Calculated properties

formula  space group  method  remark  net moment [μB/atom]
Sr2PmAlO5  #99  r2SCAN  4f moments left out  0.00
LiAg2  #164  optB86b-vdW  -  0.00